DFT results

With r2SCAN+rVV10, we obtain for tetragonal Cs3Ca2Cl6 (#139) a mean electron mass of 3.10 m_e.
With DFT (r2SCAN), we obtain for rhombohedral FrPoF6 (#166) a mean electron mass of 8.00 m_e.